DFT results

Ba4LuIr3O12 (space group R-3m) by DFT-r2SCAN => formation enthalpy -2.24 eV/atom
In2AgMg5 (space group No. 44) by DFT-r2SCAN => imaginary dielectric function ε_2 (interband only) at 3 eV 6.1, imaginary dielectric function ε_2 (interband only) at 5 eV 1.1
Cr(HSeO3)(SeO3)·2H2O (space group Pc) by r2SCAN+U+rVV10 => E_hull 0.0 meV/atom, density 3.36 g/cm³
AlRb6As3 (space group No. 11) by r2SCAN+rVV10 => average net Bader charge per Rb atom 0.71 e, average net Bader charge per Al atom 1.73 e, average net Bader charge per As atom -1.99 e
NpBiNa2O6 (space group No. 14) by DFT-r2SCAN => Bi NQCC (absolute value) 52.3 MHz, maximum bismuth nuclear quadrupole resonance (NQR) frequency 8.15 MHz
Sc3Pt2Au3 (space group P-62m) by DFT-r2SCAN => orbital-resolved DOS at E_F for Sc 3d (eV⁻¹ per Sc atom) 1.04, orbital-resolved DOS at E_F for Pt 5d (eV⁻¹ per Pt atom) 0.16, orbital-resolved DOS at E_F for Au 5d (eV⁻¹ per Au atom) 0.079
double perovskite BiSmSr2O6 by DFT-r2SCAN => splitting of the top two valence bands 0.00 eV
SrCaAgSi3 (space group Fmmm) by DFT-r2SCAN => (ρλ)_max (worst transport axis) 126 ×10⁻¹⁶ Ω m²
EuNa3F7 (space group No. 8) by DFT-r2SCAN => electron m* at 7° relative to the a axis 10 m0, m_e*[010] 14 m0, electron mass 7° off the ab-plane normal 21 m0
EuK2I4 (space group No. 55) by r2SCAN+rVV10 => Eu NQCC (absolute value) 113 MHz, maximum europium nuclear quadrupole resonance (NQR) frequency 31.3 MHz
RuZr6Si2 (space group No. 189) by DFT-r2SCAN => reflectance (λ = 450 nm) 51 %, reflectance (λ = 550 nm) 52 %, reflectance (λ = 633 nm) 54 %, reflectance (λ = 650 nm) 56 %
V5FrTe8 (space group No. 12) by r2SCAN+rVV10 => average net Bader charge per Fr atom 0.77 e, average net Bader charge per V atom 1.15 e, average net Bader charge per Te atom -0.81 e
C8H6ClNO4 (space group No. 2) by r2SCAN+rVV10 shifted to the HSE06 gap => refractive index extrapolated to infinite wavelength 1.79, high-frequency dielectric constant 3.22, RI at 589 nm 1.85, Δn(λ → ∞) 0.414, Δn at 589 nm 0.473, Abbe value 19
Sn2RhSr (space group No. 63), Sn-119 Mossbauer data by DFT-r2SCAN => Sn isomer shift relative to CaSnO3 or SnO2 1.93 mm/s, QS(Sn) -1.08 mm/s, principal component of the electric field gradient at the tin site 12.8 ×10²¹ V/m², Sn quadrupolar asymmetry parameter η_Q 0.34
Al3Pt4La2 (space group No. 64) by DFT-r2SCAN => abs. cross section per particle volume (small sphere in water, 400–700 nm) 17 μm²/μm³, abs. cross section per particle volume (small sphere in water, 700–1350 nm) 5.5 μm²/μm³
ReCa2RbN4 (space group No. 31) by DFT-r2SCAN => principal component of the electric field gradient at the rubidium site 3.98 ×10²¹ V/m², Rb quadrupolar asymmetry parameter η_Q 0.07, Rb NQCC (absolute value) 12.8 MHz, maximum rubidium nuclear quadrupole resonance (NQR) frequency 6.42 MHz, principal component of the electric field gradient at the calcium site -3.03 ×10²¹ V/m², Ca quadrupolar asymmetry parameter η_Q 0.94